DFT results

We ran LAK on r2SCAN geometries on an O atom (bonded to 3 Ga and 1 Zn; 3.14 Å from the defect) at an O vacancy holding one H (charge -1; as H on metal; the missing O was bonded to 3 Ga; nearest metals Ga at 1.2 Å, Ga at 1.8 Å, Ga at 2.8 Å, Ga at 2.9 Å and Zn at 3.5 Å) in amorphous Ga-Zn oxide (Ga:Zn = 2:1) (remark: such values missed their lab check; a learned potential made the glass; metals trap two of the electrons; the sign means little, as η is near 1) and found that its ¹⁷O QCC (C_Q) is 2.77 MHz. When an O atom (bonded to 2 In and 1 Ga; to 2 In and 2 Ga without the defect; 3.10 Å from the defect) at an O vacancy holding one H (charge -1; as H on metal; the missing O was bonded to 2 In, 1 Ga and 1 Zn; nearest metals Ga at 1.6 Å, In at 2.1 Å, In at 2.2 Å, Zn at 2.9 Å and Zn at 3.0 Å) in amorphous 3:2:1 indium-gallium-zinc oxide is calculated with HSE06 on r2SCAN geometries (remark: such values missed their lab check; a learned potential made the glass; it may ionize in a larger cell; metals trap two of the electrons, and in HSE06 such forms are almost never as stable as charge +1), the ¹⁷O QCC (C_Q) is 5.80 MHz. When an O atom (bonded to 3 In; 3.59 Å from the defect) at an O vacancy (charge 0; the missing O was bonded to 2 In and 2 Zn; nearest metals In at 1.5 Å, Zn at 1.9 Å, Zn at 2.4 Å, In at 2.5 Å and Zn at 2.9 Å) in indium zinc oxide (amorphous, 1 In per 2 Zn) is calculated with LAK on r2SCAN geometries (remark: such values missed their lab check; a learned potential made the glass; includes a lasting rearrangement of the glass), the ¹⁷O QCC (C_Q) is 4.27 MHz. We ran r2SCAN meta-GGA on an O atom (bonded to 1 Ga and 2 Zn; 2.97 Å from the defect) at interstitial H (charge -1; as H on metal; nearest metals Zn at 1.7 Å, Ga at 1.9 Å, Zn at 2.1 Å, Ga at 2.4 Å and Zn at 2.9 Å) in amorphous In-Ga-Zn oxide (In:Ga:Zn = 1:3:6) (remark: such values missed their lab check; a learned potential made the glass; usually not the lowest form at this charge) and found that its ¹⁷O QCC (C_Q) is 4.30 MHz and its ηQ is 0.65. When an O atom (of a hydroxyl; neighbours In at 2.09 Å (which has 5 O), In at 2.18 Å (5 O); H at 0.968 Å; 0.97 Å from the defect) at interstitial H (charge +1; as a hydroxyl; nearest metals In at 2.5 Å, In at 2.6 Å, Ga at 2.9 Å, In at 3.2 Å and In at 3.5 Å) in amorphous InGaZnO4 of low density (5.53 g/cm³) is calculated with HSE06 on r2SCAN geometries (remark: such values missed their lab check; a learned potential made the glass; the sign means little, as η is near 1), the ¹⁷O QCC (C_Q) is -6.68 MHz and the ηQ is 0.99. We ran LAK on r2SCAN geometries on an O atom (bonded to 1 In and 3 Zn; 3.15 Å from the defect) at an O vacancy (charge +2; the missing O was bonded to 4 Zn; nearest metals Zn at 2.0 Å, Zn at 2.1 Å, Zn at 2.3 Å, Zn at 2.5 Å and Zn at 3.3 Å) in indium zinc oxide (amorphous, 1 In per 5 Zn) (remark: such values missed their lab check; a learned potential made the glass; includes a lasting rearrangement of the glass) and found that its ¹⁷O QCC (C_Q) is -1.91 MHz. We ran r2SCAN meta-GGA on an O atom (of a hydroxyl; neighbours In at 2.09 Å (which has 6 O), In at 2.32 Å (6 O), In at 2.39 Å (7 O); H at 0.986 Å; 0.99 Å from the defect) at interstitial H (charge -1; as a hydroxyl; nearest metals In at 2.1 Å, In at 2.4 Å, In at 2.4 Å, In at 2.7 Å and In at 2.8 Å) in indium gallium oxide (amorphous, 2 In per 1 Ga) (remark: such values missed their lab check; a learned potential made the glass; the structure isn't a minimum in HSE06; it may ionize in a larger cell; metals trap two of the electrons, and in HSE06 such forms are almost never as stable as charge +1) and found that its ¹⁷O QCC (C_Q) is -6.21 MHz and its ηQ is 0.55. We ran HSE06 on r2SCAN geometries on an O atom (bonded to 3 Ga; 3.96 Å from the defect) at interstitial H (charge -1; as a hydroxyl; nearest metals Ga at 2.4 Å, Ga at 2.4 Å, Ga at 2.5 Å, Ga at 3.0 Å and Ga at 3.2 Å) in Ga₂O₃ (amorphous) (remark: such values missed their lab check; a learned potential made the glass; metals trap two of the electrons) and found that its ¹⁷O QCC (C_Q) is 5.67 MHz. When an O atom (bonded to 1 Ga and 4 Zn; to 1 Ga and 3 Zn without the defect; 3.39 Å from the defect) at an O vacancy holding one H (charge -1; as H on metal; the missing O was bonded to 1 Ga and 2 Zn; nearest metals Zn at 1.4 Å, Ga at 1.8 Å, Zn at 2.0 Å, Zn at 3.4 Å and In at 3.6 Å) in amorphous 1:1:4 indium-gallium-zinc oxide is calculated with HSE06 on r2SCAN geometries (remark: such values missed their lab check; a learned potential made the glass; it may ionize in a larger cell; metals trap two of the electrons, and in HSE06 such forms are almost never as stable as charge +1), the ¹⁷O QCC (C_Q) is 3.34 MHz. When an O atom (bonded to 3 Ga at 1.85 to 1.93 Å) in indium gallium oxide (amorphous, 1 In per 5 Ga) (melt-quench model no. 6, without defects) is calculated with HSE06 on r2SCAN geometries (remark: such values missed their lab check; a learned potential made the glass), the ¹⁷O QCC (C_Q) is 5.65 MHz. We ran LAK on r2SCAN geometries on an O atom (bonded to 3 In; 3.22 Å from the defect) at an O vacancy holding two H (charge +2; as one H on metal and a hydroxyl; the missing O was bonded to 2 Ga; nearest metals Ga at 1.8 Å, Ga at 2.0 Å, Ga at 2.7 Å, In at 3.3 Å and In at 3.5 Å) in indium gallium oxide (amorphous, 1 In per 2 Ga) (remark: such values missed their lab check; a learned potential made the glass) and found that its ¹⁷O QCC (C_Q) is 3.95 MHz. When an O atom (bonded to 2 In and 1 Ga; 3.23 Å from the defect) at an O vacancy (charge +2; the missing O was bonded to 3 Ga; nearest metals Ga at 2.2 Å, Ga at 2.2 Å, Ga at 2.8 Å, Ga at 2.9 Å and Ga at 3.5 Å) in indium gallium oxide (amorphous, 1 In per 1 Ga) is calculated with r2SCAN meta-GGA (remark: such values missed their lab check; a learned potential made the glass), the ¹⁷O QCC (C_Q) is 6.12 MHz and the ηQ is 0.26. We ran LAK on r2SCAN geometries on an O atom (of a hydroxyl; neighbours In at 2.16 Å (which has 5 O), In at 2.29 Å (6 O), In at 2.46 Å (6 O); H at 0.972 Å; 0.97 Å from the defect) at interstitial H (charge +1; as a hydroxyl; nearest metals In at 2.7 Å, In at 2.7 Å, In at 2.7 Å, In at 3.2 Å and In at 3.2 Å) in amorphous 10:1:1 indium-gallium-zinc oxide (remark: such values missed their lab check; a learned potential made the glass; the structure isn't a minimum in HSE06) and found that its ¹⁷O QCC (C_Q) is -6.76 MHz and its ηQ is 0.10. When an O atom (bonded to 3 In and 1 Zn; 3.89 Å from the defect) at interstitial H (charge -1; as a hydroxyl; nearest metals In at 2.4 Å, In at 2.7 Å, In at 2.7 Å, In at 3.0 Å and Ga at 3.2 Å) in amorphous 3:1:1 indium-gallium-zinc oxide is calculated with HSE06 on r2SCAN geometries (remark: such values missed their lab check; a learned potential made the glass; the structure isn't a minimum in HSE06; it may ionize in a larger cell; metals trap two of the electrons, and in HSE06 such forms are almost never as stable as charge +1), the ¹⁷O QCC (C_Q) is 4.76 MHz. When an O atom (bonded to 1 In and 2 Ga; 2.94 Å from the defect) at an O vacancy (charge 0; the missing O was bonded to 3 In and 1 Ga; nearest metals Ga at 1.6 Å, In at 2.0 Å, In at 2.3 Å, In at 2.7 Å and Ga at 3.4 Å) in amorphous In-Ga oxide (In:Ga = 3:1) is calculated with LAK on r2SCAN geometries (remark: such values missed their lab check; a learned potential made the glass; it may ionize in a larger cell), the ¹⁷O QCC (C_Q) is 5.08 MHz. We ran HSE06 on r2SCAN geometries on an O atom (bonded to 2 Ga and 1 Zn; 3.10 Å from the defect) at interstitial H (charge -1; as a hydroxyl; nearest metals Zn at 2.6 Å, Zn at 2.7 Å, Ga at 2.7 Å, In at 2.8 Å and Ga at 2.9 Å) in amorphous 1:3:2 indium-gallium-zinc oxide (remark: such values missed their lab check; a learned potential made the glass; metals trap two of the electrons, and in HSE06 such forms are almost never as stable as charge +1; the sign means little, as η is near 1) and found that its ¹⁷O QCC (C_Q) is 5.60 MHz. When an O atom (bonded to 3 In; to 4 In without the defect; 3.79 Å from the defect) at an O vacancy holding two H (charge 0; as two H on metals; the missing O was bonded to 3 In; nearest metals In at 2.0 Å, In at 2.1 Å, In at 2.2 Å, In at 3.3 Å and Zn at 3.3 Å) in indium zinc oxide (amorphous, 5 In per 1 Zn) is calculated with r2SCAN meta-GGA (remark: such values missed their lab check; a learned potential made the glass), the ¹⁷O QCC (C_Q) is 4.36 MHz and the ηQ is 0.64. When an O atom (bonded to 1 In and 3 Zn; 2.99 Å from the defect) at an O vacancy holding one H (charge +1; as H on metal; the missing O was bonded to 3 In and 1 Zn; nearest metals Zn at 2.0 Å, In at 2.3 Å, In at 2.4 Å, In at 2.8 Å and In at 2.8 Å) in amorphous 5:1:6 indium-gallium-zinc oxide is calculated with HSE06 on r2SCAN geometries (remark: such values missed their lab check; a learned potential made the glass), the ¹⁷O QCC (C_Q) is 2.15 MHz. When an O atom (bonded to 3 Ga; 2.72 Å from the defect) at interstitial H (charge -1; as a hydroxyl; nearest metals Ga at 2.4 Å, Ga at 2.5 Å, Ga at 2.6 Å, Ga at 3.0 Å and In at 3.1 Å) in amorphous 1:4:1 indium-gallium-zinc oxide is calculated with r2SCAN meta-GGA (remark: such values missed their lab check; a learned potential made the glass; metals trap two of the electrons, and in HSE06 such forms are almost never as stable as charge +1), the ¹⁷O QCC (C_Q) is 6.12 MHz and the ηQ is 0.24. When an O atom (bonded to 1 In, 2 Ga and 1 Zn; 3.29 Å from the defect) at an O vacancy holding one H (charge +1; as H on metal; the missing O was bonded to 2 In, 1 Ga and 1 Zn; nearest metals Zn at 2.0 Å, In at 2.2 Å, In at 2.3 Å, Ga at 2.5 Å and In at 3.3 Å) in amorphous 1:2:1 indium-gallium-zinc oxide is calculated with HSE06 on r2SCAN geometries (remark: such values missed their lab check; a learned potential made the glass), the ¹⁷O QCC (C_Q) is -2.51 MHz. When an O atom (bonded to 2 Ga and 1 Zn; 2.38 Å from the defect) at an O vacancy holding one H (charge -1; as H on metal; the missing O was bonded to 2 Ga and 2 Zn; nearest metals Zn at 1.6 Å, Ga at 1.8 Å, Ga at 2.1 Å, Zn at 2.2 Å and Ga at 3.2 Å) in gallium zinc oxide (amorphous, 5 Ga per 1 Zn) is calculated with HSE06 on r2SCAN geometries (remark: such values missed their lab check; a learned potential made the glass; metals trap two of the electrons), the ¹⁷O QCC (C_Q) is 5.81 MHz. When an O atom (bonded to 4 In; 2.71 Å from the defect) at an O vacancy holding one H (charge +1; as H on metal; the missing O was bonded to 4 In; nearest metals In at 2.3 Å, In at 2.4 Å, In at 2.5 Å, In at 2.5 Å and In at 3.0 Å) in In₂O₃ (amorphous) is calculated with r2SCAN meta-GGA (remark: such values missed their lab check; a learned potential made the glass), the ¹⁷O QCC (C_Q) is 4.14 MHz and the ηQ is 0.17. When an O atom (bonded to 2 Ga and 1 Zn at 1.84 to 1.97 Å) in gallium zinc oxide (amorphous, 1 Ga per 1 Zn) (melt-quench model no. 6, without defects) is calculated with HSE06 on r2SCAN geometries (remark: such values missed their lab check; a learned potential made the glass; the sign means little, as η is near 1), the ¹⁷O QCC (C_Q) is 3.96 MHz. We ran LAK on r2SCAN geometries on an O atom (bonded to 3 In and 1 Zn; 3.01 Å from the defect) at an O vacancy holding two H (charge +2; as one H on metal and a hydroxyl; the missing O was bonded to 3 In; nearest metals In at 1.9 Å, In at 2.3 Å, In at 2.7 Å, Zn at 3.3 Å and Zn at 3.4 Å) in amorphous In-Zn oxide (In:Zn = 1:1) (remark: such values missed their lab check; a learned potential made the glass; includes a lasting rearrangement of the glass) and found that its ¹⁷O QCC (C_Q) is -2.73 MHz.